Computed values

- AgCuHgGeS4 (space group I-4): r²SCAN phonon contribution to the Helmholtz free energy (T = 50 K) 32 meV/atom, phonon contribution to the Helmholtz free energy (T = 100 K) 27 meV/atom, phonon contribution to the Helmholtz free energy (T = 200 K) 4 meV/atom, phonon contribution to the Helmholtz free energy (T = 298 K) -28 meV/atom, phonon contribution to the Helmholtz free energy (T = 600 K) -170 meV/atom, phonon contribution to the Helmholtz free energy (T = 1000 K) -418 meV/atom
- In3GaSb4 (space group I-42m): r2SCAN+rVV10 phonon contribution to the Helmholtz free energy (T = 50 K) 22 meV/atom, phonon contribution to the Helmholtz free energy (T = 100 K) 15 meV/atom, phonon contribution to the Helmholtz free energy (T = 200 K) -12 meV/atom, phonon contribution to the Helmholtz free energy (T = 298 K) -51 meV/atom, phonon contribution to the Helmholtz free energy (T = 600 K) -213 meV/atom, phonon contribution to the Helmholtz free energy (T = 1000 K) -487 meV/atom
- GaN (space group P42/mnm): r²SCAN phonon contribution to the Helmholtz free energy (T = 50 K) 77 meV/atom, phonon contribution to the Helmholtz free energy (T = 100 K) 76 meV/atom, phonon contribution to the Helmholtz free energy (T = 200 K) 69 meV/atom, phonon contribution to the Helmholtz free energy (T = 298 K) 55 meV/atom, phonon contribution to the Helmholtz free energy (T = 600 K) -20 meV/atom, phonon contribution to the Helmholtz free energy (T = 1000 K) -175 meV/atom
- ilmenite-type LiAsO3 (space group R-3, No. 148): r²SCAN phonon contribution to the Helmholtz free energy (T = 50 K) 82 meV/atom, phonon contribution to the Helmholtz free energy (T = 100 K) 82 meV/atom, phonon contribution to the Helmholtz free energy (T = 200 K) 77 meV/atom, phonon contribution to the Helmholtz free energy (T = 298 K) 66 meV/atom, phonon contribution to the Helmholtz free energy (T = 600 K) -1 meV/atom, phonon contribution to the Helmholtz free energy (T = 1000 K) -142 meV/atom